Calculated properties

| crystal | symmetry | method | calculated E_gap [eV] |
|---|---|---|---|
| In4NPSbAs | I-4 | HSE06 | 0.3 |
| Ba1 La1 Ni2 Sb2 | P-3m1 | PBEsol | 0.0 |